First-principles data

formula & theory & formation energy per atom [eV atom⁻¹] & expt. \\
\hline
bixbyite Ga2O3 & r2SCAN+U & -2.14 & Ga2O3 (monoclinic, C2/m): formation enthalpy -1089.1 kJ/mol (298 K) \\